With rSCAN, we obtain for Cd2SSe2TeZn2 (space group P2, monoclinic) (remark: doubtful: it includes the strain energy of another functional's geometry) a heat of formation of -0.72 eV/atom.
Calculations on VB (space group Fm-3m) with LDA (remark: doubtful: it includes the strain energy of another functional's geometry) yield a heat of formation of -0.41 eV/atom. Experiment gives VB (Cmcm) a formation enthalpy of -138.49 kJ/mol (298 K).
Calculations on AgCl6InRb2 double perovskite with PBE yield a heat of formation of -1.38 eV/atom.
With PBE+D3(BJ), we obtain for a nanosheet of BiS3Sb (space group Cm, monoclinic) (1 monolayer) a heat of formation of -0.32 eV/atom.
Calculations on C2O6Ti (space group C222, orthorhombic) with PBEsol yield a heat of formation of -1.62 eV/atom.
With PET-OMat-S (machine-learned potential), we obtain for the zirconium germanide ZrGe (space group Pnma, orthorhombic) a heat of formation of -0.81 eV/atom.
Calculations on intermetallic NiCoAl (space group F-43m, cubic) with PBE yield a heat of formation of 0.07 eV/atom.
Calculations on the aluminum indium gallium arsenide Al3InGaAs5 (space group Pm, monoclinic) with PET-OMAD-S+D3(BJ) (machine-learned potential) yield a heat of formation of -0.28 eV/atom.
Calculations on intermetallic Ti2TaAl3 (space group Pmmm, orthorhombic) with PBEsol yield a heat of formation of -0.36 eV/atom.
Calculations on intermetallic Fe6CoPdNi2 (space group P4mm, tetragonal) with r2SCAN yield a heat of formation of -0.07 eV/atom.
Calculations on BiSbSe3 (space group R3m, rhombohedral) with PET-OMat-S (machine-learned potential) (remark: doubtful: it includes the strain energy of another functional's geometry) yield a heat of formation of -0.31 eV/atom.
With PET-OMat-S (machine-learned potential), we obtain for a nanosheet of Ge2InS5Sb (space group P3m1, trigonal) (1 monolayer) (remark: doubtful: it includes the strain energy of another functional's geometry) a heat of formation of -0.30 eV/atom.
Calculations on CuPt-ordered In0.5Ga0.5Sb with PBE yield a heat of formation of -0.12 eV/atom.
With PBE, we obtain for chalcopyrite CuGaSe2 (space group I-42d) (remark: doubtful: it includes the strain energy of another functional's geometry) a heat of formation of -0.47 eV/atom. Measurements on CuGaSe2 (I-42d) find a formation enthalpy of -316.6 kJ/mol.
With PBEsol, we obtain for ordered In0.5Ga0.5N (space group Pmc21, orthorhombic) a heat of formation of -0.26 eV/atom.
Calculations on Cd4HgMgS3Se3 (space group Cm, monoclinic) with SevenNet-0 (machine-learned potential) yield a heat of formation of -0.66 eV/atom.